Computed values

Formula, Symmetry, System, Theory, Remark, Result
RuPdGeSi, No. 31, "(100) facet, 9.4 Å film", BLYP, doubtful: it includes the strain energy of another functional's geometry, E_surf 1.1 J/m²
M-type LuTaO4, C2/c, "Hf substituting for Lu, 1 in 4", r2SCAN meta-GGA, -, substitution energy 2.1 eV
RbLiHgF6, No. 149, -, MS0, -, DOS within ~0.2 eV of E_F 1.102 states/eV per atom
BaTeO4 (barium tellurate), No. 14, "(001) facet, 13.5 Å film", HSE06 hybrid DFT, -, calculated bandgap energy 4.3 eV